Formula & Space group & Method & Remark & Enthalpy of mixing ΔH$_{mix}$ from the I4/mmm end members Cs$_{2}$SnBr$_{4}$I$_{2}$ and Cs$_{2}$SnCl$_{4}$I$_{2}$ [meV atom⁻¹] \\
\hline
Cs$_{2}$SnBr$_{3}$ClI$_{2}$ & No. 42 & DFT-HSE06 & - & 1.101 \\
Cs2SnBr2Cl2I2 & Fmmm & M06-SX & doubtful: it includes the strain energy of another functional's geometry & 4.018 \\